According to DFT-r2SCAN, Ca8AgAu2 in Cm has an atomic volume of 32.7 Å³/atom.
According to r2SCAN+rVV10, AsSeS in C2/m has an atomic volume of 22.6 Å³/atom.